Computed values

We ran r²SCAN on Ge: germanium with 1 B, 1 Sn and 2 H added, and 3 Ge removed, in charge state −1, structure 7a9817 and found that its energy referenced to the starting point is -0.44 eV.

We ran r2SCAN+rVV10 on a (1 0 1) slab of tetragonal CsLaBe4N4 (space group P4/mcc) and found that its VBM depth below vacuum is 3.26 eV.

When the TiC/1.8 nm HfO2/0.7 nm SiO2 gate stack whose contact plane contains 4 Hf is calculated with PBE, the V_T is -0.566 V, the channel sheet charge density is 21.0 10¹²/cm², the effective metal work function is 3.64 eV and the separation work is 3.56 J/m^2.

When a (0 1 0) slab of monoclinic LiTlCl4 (space group P21/c) is calculated with r2SCAN+rVV10, the surface formation energy is 0.23 J/m^2.

When orthorhombic RuRhP (space group Pnma) is calculated with r²SCAN, the average volume per atom is 13.3 Å³ per atom.

When monoclinic SnS2Cl2 (space group P21/c) is calculated with HSE06+D3, the computed band gap E_g is 2.49 eV.

When tetragonal Pt5AuSn2 (space group I4mm) is calculated with r²SCAN, the magnetic moment is 0.00 Bohr magnetons per atom.

We ran PBEsol on SiO2: α-quartz with 1 N and 1 O added, in charge state −2, structure ce223d and found that its energy referenced to the starting point is -0.63 eV.